CCSD(T)//ωB97X-D3(BJ) gives the gas-phase dissociative ionization e⁻ + TeOCl2 → TeOCl⁺ + Cl + 2 e⁻ (remark: not checked against measurements) a thermochemical threshold at 0 K of 11.65 eV.
B2GP-PLYP-D3(BJ)//ωB97X-D3(BJ) predicts that the gas-phase dissociative electron attachment e⁻ + HfPhCl3 → HfPhCl2 + Cl⁻ (remark: not checked against measurements) has a thermochemical threshold at 0 K of 1.93 eV.